First-principles data

TASK run on Zn_Hf near the a-HfO₂/a-InGaZn₄O₇ interface, distance to interface 2 = 1.9 Å, in a-HfO₂, O coordination number 8 (remark: one site in one model; shallow levels aren't counted; includes a wider rearrangement of the stack) finished: stable charge state at the a-InGaZn₄O₇ VBM = 0.00 e, defect charge state with the Fermi level at the conduction band edge of amorphous InGaZn₄O₇ = -2 e
TASK run on N interstitial near the amorphous Al₂O₃/amorphous InGaZn₄O₇ interface, 1.7 Å from interface 1 on the a-InGaZn₄O₇ side, q = +3: 1 Al + 2 O neighbours, q = -1: 1 O + 3 Zn neighbours (remark: one site in one model; shallow levels aren't counted; a more oxidized form may be more stable; its depth differs with its charge) finished: stable charge state at the a-InGaZn₄O₇ VBM = 3 e, defect charge state with the Fermi level at the conduction band edge of amorphous InGaZn₄O₇ = -1 e